DFT results

## gas-phase dissociative ionization e⁻ + BCl2(NEtMe) → BCl(NEtMe) + Cl⁺ + 2 e⁻
PBE0-D3(BJ)//ωB97X-D3(BJ) results
remark: not checked against measurements
thermochemical threshold energy at 0 K: 18.04 eV

## the gas-phase dissociative ionization e⁻ + NHiPr → (CH3)2CNH + H⁺ + 2 e⁻, parent molecule: isopropylaminyl radical
CCSD(T)//ωB97X-D3(BJ) results
remark: not checked against measurements
thermochemical threshold energy at 0 K: 14.56 eV

## Al/Ni-terminated NiAl(110) with adsorbed AlCl
detailed balance with unit sticking on r2SCAN+rVV10//rev-vdW-DF2 results
remark: the same calculation in rev-vdW-DF2 missed its lab check on binding energies
log10 of the desorption rate constant in s⁻¹ (200 °C): -14.1
log10 of the desorption rate constant in s⁻¹ (300 °C): -8.9
log10 of the desorption rate constant in s⁻¹ (400 °C): -5.3

## the gas-phase protolysis Ru(C2H5)Cp(CO)2 + N2H4 → Ru(NH2NH)(C2H5)(CO)2 + CpH
PW6B95-D3(BJ)//ωB97X-D3(BJ) results
remark: the same calculation in ωB97M-V missed its lab check on activation energies; the saddle lies below the separated products; part of the path wasn't followed, so the barrier may be higher
activation enthalpy at 298 K (from separated reactants, singlet path): 106.4 kJ/mol

## dissociation of adsorbed CH3I into adsorbed CH3 and I on Mo/N-terminated β-Mo2N(001)
rev-vdW-DF2 results
remark: this method missed its lab check
activation barrier from the adsorbed reactant: 0.24 eV
energy of the transition state relative to the gas-phase reactant: -0.91 eV

## aqueous species In(SO3)(H2O)5⁺, pentagonal bipyramidal, singlet, ligand bound by 2 O; ligand, in any protonation state: sulfite
ωB97M-V/SMD//B3LYP-D4 with 12 explicit outer waters results
total intrinsic atomic orbital charge on the outer waters: 0.40 e

## dissociation of adsorbed AlH(Me-amd) into adsorbed AlH and adsorbed Me-amd on Ru(0001), Me-amd: N,N'-dimethylacetamidinate
rev-vdW-DF2 results
remark: this method missed its lab check
activation barrier from the adsorbed reactant: 0.60 eV

## gaseous SiCl(NMe2)3⁺, doublet, cation of: chlorotris(dimethylamino)silane
ωB97X-D3(BJ) results
Hirshfeld charge on the Si atom: 0.47 e
Hirshfeld charge on the Cl atom: -0.05 e
least positive Hirshfeld charge on one dimethylamido ligand: 0.05 e
most positive Hirshfeld charge on one dimethylamido ligand: 0.27 e
Hirshfeld spin population on the Si atom: 0.01
Hirshfeld spin population on the Cl atom: 0.00

## monolayer WS2 on a polar monolayer of CuBiP2S6, 2×2 on 1×1 cells, the polar layer strained to fit, the polar layer's dipole away from WS2, which lies on its side without the Cu
optB86b-vdW results
remark: not checked against measurements
interlayer binding energy: 19.65 meV/Å²
interlayer spacing between the facing atomic planes: 3.260 Å
electrostatic potential step (vacuum above minus below): -0.308 V

## gaseous NiCl(NHMe2), name: chloro(dimethylamine)nickel
ωB97M-V//ωB97X-D3(BJ) results
remark: not checked against measurements
adiabatic ionization energy: 7.61 eV

## initially bare Cu(110), then modified (added Cl: 1.4 per nm²), recoil ejection of Cl from the surface, kick along the outward normal to the Cl atom, which has 2 Cl-Cu bonds to the surface and is outermost, 0.72 nm² cell at 0 K
r2SCAN+rVV10 on r2SCAN geometries results
remark: the same calculation in r2SCAN missed its lab check on differences between elements' cohesive energies
frozen-atom removal energy (to take neutral Cl far away with every atom frozen): 3.86 eV

## D023-ZrGa3, cell and coordinates from the r²SCAN meta-GGA
GGA-PBEsol results
mean Fermi velocity: 8.51 ×10⁵ m/s

## gaseous B(OH)3, name: trihydroxyborane
PBE0-D3(BJ)//ωB97X-D3(BJ) results
remark: not checked against measurements
vertical ionization energy: 11.95 eV
adiabatic ionization energy: 11.37 eV

## hexagonal Ti in P6_3/mmc, vacancy-mediated migration of cobalt, substitutional on the Ti site, paired with V_Ti
RPBE on r2SCAN geometries results
remark: not checked against measurements
solute-vacancy binding energy (positive if they attract): 0.15 eV

## bare β-Ga2O3(010), surface Ga atom (bonded to 4 O; 1.5 Å below the surface's top heavy atom; one of 4 alike)
r2SCAN on r2SCAN+rVV10 geometries results
remark: the surface is metastable, as it has a lower form
Bader charge of Ga (ground state): 1.89 e
Bader charge of Ga (with the core hole, counting its charge): 2.29 e

## Re(0001) with a terrace F density of 1.0 per nm², etch step *ReF2 + *F → ReF3(g) (the Re is an adatom, and takes F from the terrace), surface unit cell of 1.05 nm²
r2SCAN+rVV10 results
remark: not checked against measurements; the open-shell product is less sure
reaction energy (to the separated products): 5.17 eV
desorption energy of the gaseous product: 5.13 eV

## bare (0001) surface of α-Al2O3, ordered monolayer of the carboxylic acid C19H38O2 (R-COOH → RCOO* + H*, R = octadecyl, H* on a surface anion), molecules packed at 5.11 per nm², 1 to a cell
r2SCAN+rVV10 on rev-vdW-DF2 geometries results
remark: not checked against measurements
reaction energy per molecule (from the uncoated surface and the gas, negative if favourable): -3.59 eV

## tantalum-doped 2H-MoS2 (P63/mmc) at a doping level of 3.7×10²⁰ atoms/cm³ (2% Mo-site substitution), bulk layered host at its undoped r2SCAN+rVV10 lattice constants, regularly spaced neutral dopants, without spin-orbit effects
r2SCAN on r2SCAN+rVV10 geometries results
remark: not checked against measurements
energy of the conduction valley at K relative to the band edge (undoped host): 0.064 eV
change on doping in the energy of the conduction valley at K relative to the band edge: 0.003 eV

## polar orthorhombic Hf0.5Zr0.5O2 (space group 29) with cation-site Sc at 12.5% and compensating O vacancies on 3.12% of the O sublattice, 0 GPa, Hf14Zr14Sc4O62 quasirandom supercell, single configuration, single domain, 1-axis on the long axis, 3-axis on the polarization vector as defined from cubic fluorite
r²SCAN results
remark: not checked against measurements; functionals disagree widely
piezoelectric constant e33: -0.42 C/m²

## pyrrole adsorbed on bare Si(100), with buckled dimers (p(2×2)), 0.85 intact molecules per nm²
r2SCAN+rVV10 results
remark: some Bader basins are ill defined
net Bader charge on the adsorbate: -2.25 e

## gas-phase reaction Mo(NEtMe)6 → Mo(NHMe)(NEtMe)5 + C2H4
PBE0-D3(BJ) results
magnitude of the transition state's imaginary frequency: 2090 cm-1
C-H distance in the transition state (breaking bond): 1.543 Å
N-C distance in the transition state (breaking bond): 1.512 Å
N-H distance in the transition state (forming bond): 1.216 Å

## electron-induced dipolar dissociation of gaseous NCO into CN⁻ and O⁺, parent molecule: the neutral radical of the isocyanato ligand
ωB97M-V//ωB97X-D3(BJ) results
remark: not checked against measurements; unsure, as CCSD(T) disagrees
thermochemical threshold energy at 0 K: 15.77 eV

## gas-phase ion-pair dissociation e⁻ + CuClBr → CuCl⁺ + Br⁻ + e⁻
r2SCAN-D4//ωB97X-D3(BJ) results
remark: not checked against measurements
thermochemical threshold energy at 0 K: 9.29 eV

## amorphous 2:1:1 indium-gallium-zinc oxide, O atom (bonded to 2 In and 1 Ga at 1.88 to 2.12 Å), quenched sample no. 6, free of defects
LAK on r2SCAN geometries results
remark: such values missed their lab check; a learned potential made the glass
quadrupole coupling C_Q of ¹⁷O: 4.91 MHz

## amorphous In-Ga oxide (In:Ga = 3:1), In atom (bonded to 6 O; 2.82 Å from the defect) at interstitial H (charge +1; as a hydroxyl; nearest metals In at 2.6 Å, In at 2.6 Å, Ga at 2.8 Å, In at 2.8 Å and In at 3.2 Å)
HSE06 on r2SCAN geometries results
remark: such values missed their lab check, which had only other elements; a learned potential made the glass; includes a lasting rearrangement of the glass
quadrupole coupling C_Q of ¹¹⁵In: 280 MHz

## the gas-phase reaction Si(OMe)3(O2CH) → Si(OMe)3 + O2CH
r2SCAN-D4//PBE0-D3(BJ) results
remark: not checked against measurements
bond dissociation enthalpy at 298 K: 478.4 kJ/mol

## gas-phase ion-pair dissociation e⁻ + TiOF2 → TiOF⁺ + F⁻ + e⁻
r2SCAN-D4//ωB97X-D3(BJ) results
remark: not checked against measurements
thermochemical threshold energy at 0 K: 10.89 eV

## the reaction MoCp(CO)2* → Mo(CO)2* + (Cp)* on Mo(321)
r2SCAN+rVV10//rev-vdW-DF2 results
remark: this method puts whole depositions too far uphill
reaction energy (each species adsorbed separately): -0.61 eV

## shorted FeCAP made of (001)-oriented Pca21 Hf0.5Zr0.5O2 and Mo(110) electrodes, single-domain ordered alloy film of 8 cation planes, atomically sharp contacts to bcc molybdenum strained to match it, P with respect to cubic fluorite, 1/2 additional fluorine per outermost cation at the upper contact, polarized toward the lower contact
r2SCAN+rVV10 results
remark: not checked against measurements
out-of-plane zero-field polarization of the structure in the film's middle (counted from cubic fluorite): 56.7 μC/cm²
electric displacement field in the film's middle: 56.9 μC/cm²
out-of-plane strain in the film's middle (relative to the bulk at the same in-plane lattice): -0.1 %
mean out-of-plane polar cation-anion offset in the bulk: 0.29 Å

## gaseous CH2I2, name: diiodomethane
r2SCAN-D4//ωB97X-D3(BJ) results
remark: this method's mean absolute error is over its lab check's limit
vertical ionization energy: 8.95 eV

## polar orthorhombic ZrO2 (space group 29) with cation-site Sc at 6.25% and compensating O vacancies on 1.56% of the O sublattice, biaxially strained (+1%) (111) film, single Zr30Sc2O63 SQS, coherent polarization reversal by exchange of the polar and nonpolar spacer layers
r²SCAN results
remark: the same calculation in r2SCAN+rVV10 missed its lab check; real films switch at far lower fields
intrinsic coercive field from the path's steepest slope (forward): 7.4 MV/cm
intrinsic coercive field from the path's steepest slope (backward): 6.6 MV/cm

## elementary step AlH(CH3)2Cl(ads) + Cu(ads) → Al(CH3)2Cl(ads) + CuH(ads) on θ-CuAl2(001) with Al termination
harmonic transition-state theory on rev-vdW-DF2 results
remark: this method missed its lab check on barriers; an adsorbate has partly split; the surface itself rearranges
log10 of the forward rate constant in s⁻¹ (200 °C, per site at unit coverages): 8.5
log10 of the forward rate constant in s⁻¹ (300 °C, per site at unit coverages): 9.3
log10 of the forward rate constant in s⁻¹ (400 °C, per site at unit coverages): 9.9